crystal & symmetry & method & result \\
\hline
YScAu$_{4}$Al$_{2}$ & #166 & DFT-r2SCAN & states at the Fermi level per eV per atom of its element (Y 4d) 0.68; states at the Fermi level per eV per atom of its element (Sc 3d) 0.58; states at the Fermi level per eV per atom of its element (Au 5d) 0.085; states at the Fermi level per eV per atom of its element (Al 3p) 0.39 \\
Co$_{5}$Ge$_{3}$ & #65 & DFT-r2SCAN & net magnetic moment 0.00 μB/atom \\
C$_{14}$H$_{15}$BrO$_{4}$S & #2 & r²SCAN+rVV10 & electrons per atom (filled shells, C 2p) 2.8; band centre from the valence band top (filled shells, C 2p) -5.07 eV; electrons per atom (filled shells, H 1s) 0.7; band centre from the valence band top (filled shells, H 1s) -5.29 eV; electrons per atom (filled shells, O 2p) 4.5; band centre from the valence band top (filled shells, O 2p) -4.17 eV \\
CaAuZn$_{2}$ & #63 & DFT-r2SCAN & mean Bader charge (Ca) 1.42 e; mean Bader charge (Au) -1.27 e; mean Bader charge (Zn) -0.08 e \\
C7H9AuN4S2 & P-1 & r²SCAN+rVV10 & electrons per atom (filled shells, Au 5d) 9.6; band centre from the valence band top (filled shells, Au 5d) -3.19 eV; electrons per atom (filled shells, C 2p) 2.6; band centre from the valence band top (filled shells, C 2p) -6.04 eV; electrons per atom (filled shells, N 2p) 3.2; band centre from the valence band top (filled shells, N 2p) -5.04 eV \\
Hf4InGaC2 & P-6m2 & DFT-r2SCAN & quadrupole coupling size (Ga) 70.7 MHz; highest NQR line (Ga) 35.3 MHz; field gradient Vzz (C) 0.27 ×10²¹ V/m²; field gradient's asymmetry (C) 0.00 \\
ScCo$_{2}$Al & #51 & DFT-r2SCAN & theoretical band gap 0.00 eV \\
Pb2 S6 Sr1 U1 & R3 & DFT-HSE06 & theoretical least direct gap 2.13 eV; theoretical band gap with spin-orbit coupling 1.63 eV; theoretical least direct gap with spin-orbit coupling 1.80 eV \\